Computed values

slab model of the orthorhombic Pca21 HfO2 (111) surface (free-standing, 3 cation layers), polar axis [001], no adsorbates | one-shot HSE06 on r2SCAN+rVV10 orbitals and geometries (remark: not checked against measurements; the k-mesh can miss a band edge) | IP of the P+ surface 6.80 eV | E_vac − E_VBM at the negative polar surface 7.99 eV | E_vac − E_CBM at the positive polar face 1.79 eV | electron affinity of the negative polar surface 2.98 eV | calculated band gap E_g (counting any surface states) 5.0 eV
slab model of the orthorhombic Pca21 ZrO2 (100) surface (free-standing, 6 cation layers), bulk spontaneous polarization along [001], 2×1 surface supercell, clean faces | r2SCAN+rVV10 (remark: not checked against measurements; the k-mesh can miss a band edge) | ionisation potential averaged over the two faces 7.57 eV | E_vac − E_CBM averaged over both faces 3.57 eV | calculated band gap E_g (counting any surface states) 4.0 eV
a free-standing (110) film of 6 cation layers cut from tetragonal (P42/nmc) Hf0.5Zr0.5O2, indexed on a 3.6 × 3.6 × 5.2 Å cell, Hf and Zr in alternate planes, with 2 × (O replaced by NH) on each face per 26 Å² cell | one-shot HSE06 on r2SCAN+rVV10 orbitals and geometries (remark: this method missed its lab check; it may have no barrier to the lower form; sensitive to the arrangement of H; only metastable; the k-mesh can miss a band edge) | ionization energy (IE) from the bulk VBM to the mean vacuum level of the two faces 6.78 eV